Formula & Space group & Case & Functional & Remark & Result & experiment \\
\hline
ordered BaZr$_{0.5}$Ti$_{0.5}$O$_3$ & P4/mmm & (001)-plane biaxial strain: +1.2% & GGA-PBEsol & - & perpendicular strain ε$_⊥$ along the (001) normal -0.698 % & - \\
O3-NaCrO2 & R-3m & -3% uniaxial strain along [1-100] & GGA-PBEsol & not the ground state; without LO-TO splitting & highest Γ-point phonon frequency 561 cm^-1 & - \\
Al$_6$N$_3$AsP$_2$ & P31m & - & PET-OMat-S (machine-learned potential) & - & incompressibility 106 GPa & - \\
ordered Sc$_{0.75}$Al$_{0.25}$N & I4/mmm & +1% biaxial strain in (001), no Poisson relaxation & r²SCAN & - & strain energy 3.017 meV per atom; average in-plane stress (tensile positive) 4.814 GPa & - \\
ZnSiO3 & C2/m & -1.5% uniaxial strain along [010] & PW91 & - & calculated band gap E$_g$ 2.78 eV & - \\
InS & Fm$\bar{3}$m & - & r2SCAN+D3(BJ)-ATM+SOC & - & incompressibility 67 GPa & - \\
LuTl$_3$ & Pm$\bar{3}$m & - & GGA-PBE & - & mean carrier speed at the Fermi energy 6.828 10⁵ m/s; Hill shear modulus 12.45 GPa; Young's modulus (Voigt–Reuss–Hill average) 34.18 GPa; elastic stiffness coefficient c$_{11}$ 55.46 GPa; elastic stiffness coefficient c$_{12}$ 39.43 GPa; elastic stiffness coefficient c$_{44}$ 16.73 GPa & - \\
AlInO$_3$ & R$\bar{3}$c & - & GGA-PBE & - & D$_{calc}$ 6.137 g cm⁻³; nearest-neighbor distance averaged over all atoms 1.963 Å; a 5.228 Å; unit cell dimension c 13.02 Å; avg. NN distance at the Al site (6 neighbors) 1.932 Å & - \\
3C-SiC & - & - & r2SCAN+D3(BJ) & - & enthalpy of formation -0.38 eV atom⁻¹ & formation enthalpy = -62.7 kJ/mol (3C, 298 K) \\
NbAsP & Cm & at 4 GPa & GGA-PBEsol & - & longest Nb bond length in the first coordination shell 3.272 Å; volumetric change -2.502 % & - \\
ordered ZnGeAs$_{0.5}$P$_{1.5}$ & C2 & at p = 4.5 GPa & GGA-PBEsol & - & harmonic average of the effective mass of holes over crystal directions 0.188 m_0 & - \\
Ti$_4$CrN$_5$ & I4/m & - & SevenNet-l3i5 (machine-learned potential) & without LO-TO splitting & highest Γ-point phonon frequency 549 cm^-1 & - \\
CsMn$_2$P$_2$ & I4/mmm & FM spin arrangement & r²SCAN & - & net magnetization 0.81 μ_B/atom & - \\
NaMnAsO4 & Pnma & +1.2% shear strain between [010] and [100] & GGA-PBE & not the ground state & maximum spin magnetic moment on a single atom 4.101 μB; strain energy 0.159 meV per atom; stress in shear 0.343 GPa & - \\
W$_2$CrO$_9$ & Cmmm & - & GGA-PBE & - & enthalpy of formation -1.82 eV atom⁻¹ & - \\
ordered Ga$_{0.125}$Al$_{0.875}$P & R3m & (11$\bar{2}$0)-plane biaxial strain: -1% & GGA-PBEsol & - & unit cell dimension c 74.98 Å; D$_{calc}$ 2.607 g cm⁻³; nearest-neighbor distance averaged over all atoms 2.351 Å; smallest first-neighbour distance of aluminum 2.350 Å; longest Al bond length in the first coordination shell 2.363 Å; perpendicular strain ε$_⊥$ along the (11$\bar{2}$0) normal 0.675 % & - \\
In$_3$PAs$_2$ & I$\bar{4}$m2 & - & LDA & - & elastic stiffness coefficient c$_{44}$ 39.39 GPa; Hill-averaged Poisson ratio 0.298; theoretical Vickers hardness (H$_v$, empirical model) 4.458 GPa; isotropic aggregate V$_P$ 4.332 km/s; shear sound speed (polycrystalline) 2.323 km/s; Debye temperature from elastic constants 258.8 K & - \\
TlGaPAs & Pmm2 & (001)-plane biaxial strain: +0.75% & MACE-MPA-0 (machine-learned potential) & without LO-TO splitting & highest Γ-point phonon frequency 279 cm^-1 & - \\
Mg3SeTe2 & Immm & - & PET-OMat-S (machine-learned potential) & - & volume 24.7 Å3/atom & - \\
In2GaAl3N3As3 & Cm & - & SevenNet-l3i5 (machine-learned potential) & - & Debye temperature from elastic constants 290.3 K & - \\
L12 ScGa$_3$ & - & - & PET-OMat-S (machine-learned potential) & - & min. optical phonon freq. at Γ (imag. as negative) 122.6 cm^-1 & - \\
Fe$_6$AlSbN$_2$ & Fm$\bar{3}$m & - & GGA-PBE & - & D$_{calc}$ 7.421 g cm⁻³; nearest-neighbor distance averaged over all atoms 2.087 Å; a 7.709 Å; avg. NN distance at the Sb site (8 neighbors) 2.725 Å & - \\
LaPd2As2 & I4/mmm & - & revPBE & - & enthalpy of formation -0.87 eV atom⁻¹ & - \\
GeSi$_2$ & P$\bar{3}$m1 & (0001)-plane biaxial strain: +3.6% & GW (G₀W₀@PBE) & - & calculated minimum direct band gap 0.867 eV & - \\
ordered PbS$_{0.5}$Te$_{0.5}$ & R$\bar{3}$m & - & GGA-PBE & - & D$_{calc}$ 7.690 g cm⁻³; nearest-neighbor distance averaged over all atoms 3.091 Å; a 4.440 Å; unit cell dimension c 21.78 Å; avg. NN distance at the Pb site (6 neighbors) 3.145 Å & - \\
CaMgOS & Cm & - & BLYP & - & enthalpy of formation -2.47 eV atom⁻¹ & - \\
ordered Si$_{0.125}$Ge$_{0.875}$ & P$\bar{4}$3m & - & GGA-PBE & - & D$_{calc}$ 4.751 g cm⁻³; nearest-neighbor distance averaged over all atoms 2.462 Å; a 5.724 Å; avg. NN distance at the Ge site (4 neighbors) 2.483 Å & - \\
Ge$_3$C & Cm & - & GFN1-xTB (tight binding) & without LO-TO splitting & highest Γ-point phonon frequency 506 cm^-1 & - \\
ordered Cd$_{0.5}$Mg$_{0.25}$Zn$_{0.25}$Se & P222$_1$ & - & GGA-PBEsol & - & average electron effective mass 0.10 m_0 & - \\
ZrH$_2$ & Fm$\bar{3}$m & cell parameters taken from TiH$_2$ & GGA-PBE & - & average DOS within approximately ±0.2 eV of the Fermi level 0.370 states/eV per atom; mean carrier speed at the Fermi energy 3.064 10⁵ m/s; elastic stiffness coefficient c$_{11}$ 217.7 GPa; elastic stiffness coefficient c$_{12}$ 375.8 GPa; elastic stiffness coefficient c$_{44}$ -73.41 GPa & - \\
CaBAs & C2/m & - & GGA-PBEsol & - & volume 20.5 Å3/atom & - \\
diamond-cubic Ge & Fd$\bar{3}$m & - & LDA & without LO-TO splitting & highest Γ-point phonon frequency 294 cm^-1 & highest zone-centre phonon = 301 cm⁻¹ (diamond type, Raman scattering) \\